{"compound": "trigonal ZnMgSe₂", "space_group": "P3m1", "system": "+2.25% axial strain in the [0001] direction", "method": "HSE06@PBE", "calculated smallest direct gap [eV]": 2.583}
{"compound": "trigonal ZnCdS₂", "space_group": "P3m1", "system": "-0.75% axial strain in the [1-100] direction", "method": "HSE06@PBE", "calculated smallest direct gap [eV]": 2.250}
{"compound": "3R-InCuO₂", "method": "PBE+D3", "calculated smallest direct gap [eV]": 0.608}
{"compound": "tetragonal Ge₂Si", "space_group": "I-4m2", "system": "(001) biaxial strain, ε = +2%", "method": "GW (G₀W₀@PBE)", "calculated smallest direct gap [eV]": 0.621}